Computed values

At the r2SCAN+rVV10 level, SiH3(NiPr2) adsorbate on Si(111) with a complete Si–CH3 termination layer (non-dissociative adsorption, θ = 0.87 nm⁻²) shows a shortest nonbonded distance from adsorbate H to surface H of 2.26 Å.